{"compound": "HfSnS2Se2", "space_group": "P-1", "method": "rVV10", "cell volume per atom [Å³/atom]": 25.1}
{"compound": "K2PbF2Cl2", "space_group": "I4/mmm", "method": "r2SCAN", "orientationally averaged effective hole mass (harmonic average) [mₑ]": 0.596}
{"compound": "CuAgBi", "space_group": "P63mc", "method": "r2SCAN", "cell volume per atom [Å³/atom]": 21.2}
{"compound": "TiV4Mo3", "space_group": "P4/mmm", "method": "TM", "DOS within ~0.2 eV of EF [states/eV per atom]": 1.312}